When an O atom (bonded to 1 In and 2 Ga; 3.99 Å from the defect) at interstitial H (charge -1; as a hydroxyl; nearest metals Ga at 2.5 Å, Zn at 2.6 Å, Ga at 2.6 Å, In at 2.8 Å and Ga at 3.0 Å) in amorphous InGaZnO4 (cooled at 270 K/ps) is calculated with HSE06 on r2SCAN geometries (remark: such values missed their lab check; a learned potential made the glass; metals trap two of the electrons, and in HSE06 such forms are almost never as stable as charge +1; includes a lasting rearrangement of the glass), the ¹⁷O quadrupolar coupling constant C_Q is 3.45 MHz.